{"compound": "Mn3Fe6SiGe2", "space_group": "Immm", "method": "DFT-PBEsol", "formation energy [eV per atom]": -0.3}
{"compound": "europium dicarbide (EuC2)", "space_group": "I4/mmm, no. 139", "system": "(100)-oriented surface, 3.8 Å thin film", "method": "DFT-r2SCAN", "remark": "doubtful", "work function [eV]": 3.5}
{"compound": "Sn3ZrSe8", "space_group": "P-1, no. 2", "system": "I on the Se site (site 1 of 4), substitution level 1/16", "method": "DFT (LDA)", "remark": "doubtful: it includes the strain energy of another functional's geometry", "substitution energy [eV]": -1.1}
{"compound": "L1₁-ordered CuPt", "system": "Au on the Pt site, substitution level 1/16", "method": "SG4", "remark": "doubtful", "substitution energy [eV]": 0.4}
{"compound": "In3AsS3 (010)", "space_group": "Cm, no. 8", "system": "8.1 Å thin film", "method": "rMS-RPBEl", "remark": "doubtful: it includes the strain energy of another functional's geometry", "γ_surf [J/m2]": 0.2}
{"compound": "ordered Cd0.6Zn0.4Se0.2Te0.8", "space_group": "I-4m2, no. 119", "method": "BEEF-vdW", "conduction-band effective mass [m0]": 0.07}
{"compound": "CuSbS", "space_group": "Pnma", "system": "(010) surface, 4.0 Å film", "method": "r2SCAN+D3(BJ)", "γ_surf [J/m2]": 0.5}
{"compound": "Al5Ni2Co2Ir", "space_group": "P4mm, no. 99", "method": "PET-OMat-S (machine-learned potential)", "formation energy [eV per atom]": -0.7}
{"compound": "Bi2BaLi4", "space_group": "R-3m, no. 166", "method": "r2SCAN+D3(BJ)", "atomic volume [Å³ per atom]": 25}
{"compound": "Au11PtSr", "space_group": "P-1, no. 2", "system": "neutral vacant Au site (site 7 of 7), supercell of 26 atoms", "method": "r2SCAN+SOC", "density of states N(E) averaged over approximately EF ± 0.4 eV [states/eV per atom]": 0.279}
{"compound": "Au2Nb (001)", "space_group": "I4/mmm, no. 139", "system": "6.0 Å thin film", "method": "HISS", "work function [eV]": 4.3}
{"compound": "AlPd3Pt4", "space_group": "C2/m, no. 12", "system": "In on the Al site, substitution level 1/4", "method": "DFT-PBEsol", "substitution energy [eV]": 1.4}
{"compound": "ordered Cd0.375Hg0.5Zn0.125S", "space_group": "Pm, no. 6", "method": "B3LYP", "computed largest gap near EF [eV]": 1.482, "computed E_LUMO − E_HOMO [eV]": 1.482}
{"compound": "Au8Ga3Sn2", "space_group": "C2/m", "system": "Si substituting for Ga (8-fold site), 1 in 6", "method": "DFT-PBEsol", "substitution energy [eV]": 0.5}
{"compound": "Ba2GaSnAs", "space_group": "P21/m", "system": "(100) surface, 7.5 Å film", "method": "DFT-PBEsol", "γ_surf [J/m2]": 0.3}
{"compound": "ordered Ge0.125Si0.875", "space_group": "P2/c, no. 13", "system": "C on the Ge site, substitution level 1/4", "method": "DFT-PBEsol", "substitution energy [eV]": 1.1}
{"compound": "WCs2SBr5", "space_group": "I4mm, no. 107", "system": "As on the S site, substitution level 1/4", "method": "TM", "remark": "doubtful: the average over energy may be far from the value at the Fermi level itself, and can even change the other way", "density of states N(E) averaged over approximately EF ± 0.4 eV [states/eV per atom]": 0.352}
{"compound": "RbClF", "space_group": "I4/mmm, no. 139", "method": "DFT (LDA)", "conduction-band effective mass [m0]": 1.27}
{"compound": "InCaCl3", "space_group": "Cmcm, no. 63", "system": "Pb on the In site, substitution level 1/6", "method": "DFT-r2SCAN", "net spin magnetic moment per cell [μ_B]": 1, "maximum site-projected spin moment [μ_B]": 0.344}
{"compound": "Ba2InO4", "space_group": "I4/mmm", "system": "(001) surface, 6.6 Å film", "method": "SG4", "work function [eV]": 3.8}
{"compound": "δ-Al3Pd2", "system": "Cu on the Al site (11-fold site), 5.56% Cu substitution", "method": "DFT-PBEsol", "density of states N(E) averaged over approximately EF ± 0.4 eV [states/eV per atom]": 0.278}
{"compound": "ordered In0.75Ga0.25P0.25Sb0.75 (11-20)", "space_group": "R3m, no. 160", "system": "11.1 Å thin film", "method": "DFT-HSE06", "ionization potential (IP) [eV]": 5.0}
{"compound": "Sc8C5", "space_group": "C2/m, no. 12", "method": "DFT-r2SCAN", "density of states N(E) averaged over approximately EF ± 0.4 eV [states/eV per atom]": 0.504}
{"compound": "TiHf2N", "space_group": "Immm, no. 71", "method": "vdW-DF2", "remark": "doubtful: it includes the strain energy of another functional's geometry", "formation energy [eV per atom]": -0.9}
{"compound": "Cs2Tl2Te2Se", "space_group": "P-1", "method": "PET-OMAD-S (machine-learned potential)", "atomic volume [Å³ per atom]": 43}
{"compound": "TiVInC", "space_group": "P63mc", "method": "DFT-PBEsol", "K0 [GPa]": 142}
{"compound": "Ga2Al3Zn3", "space_group": "R-3m, no. 166", "method": "BEEF-vdW", "remark": "doubtful: the cell and its end members may not have kept one structure", "E_mix (ref. Zn3Ga5 and Zn3Al5, both R-3m) [meV/atom]": 14.68}
{"compound": "FeCr3Nb2", "space_group": "R-3m, no. 166", "system": "Ta on the Nb site, substitution level 1/8", "method": "DFT-PBEsol", "density of states N(E) averaged over approximately EF ± 0.4 eV [states/eV per atom]": 1.296, "spin polarisation of the electronic states near the Fermi level [%]": 6.24, "net spin magnetic moment per cell [μ_B]": 5.601, "maximum site-projected spin moment [μ_B]": 0.916}
{"compound": "Ca10N4SeS3", "space_group": "P1", "method": "DFT-r2SCAN", "remark": "doubtful", "directionally averaged hole effective mass (harmonic mean) [m0]": 1.772}
{"compound": "AlAu5Mg", "space_group": "P4/mmm, no. 123", "system": "neutral vacant Au site (11-fold site), supercell of 28 atoms", "method": "DFT-r2SCAN", "average outward breathing displacement of the defect's nearest neighbours [Å]": -0.056, "displacement d_max of the most displaced host atom [Å]": 0.118}
{"compound": "NaAgTl2F6", "space_group": "R3", "method": "DFT-HSE06", "unit-cell parameter a [Å]": 6.226, "cell parameter along the c axis [Å]": 15.87}
{"compound": "Hf3Zr2S4Se6", "system": "Sb substituting for Hf (next to 6 Se) in a sheet, 1 in 6", "method": "DFT-HSE06", "computed largest gap near EF [eV]": 0.857, "computed E_LUMO − E_HOMO [eV]": 0.000}